Calculated properties

- PtSSe stacked AbC AcB on a PtSe2 layer, its Se side down and S side up (Se-Pt-S), stacking written from the bottom layer up, anion sites capitalized, lattice mismatch fully accommodated by strain: optB86b-vdW (remark: not checked against measurements) out-of-plane potential difference (top minus bottom, in vacuum) -610.8 mV, ω_shear (rigid layers) 18.1 1/cm, wavenumber of the rigid-layer breathing mode 27.0 1/cm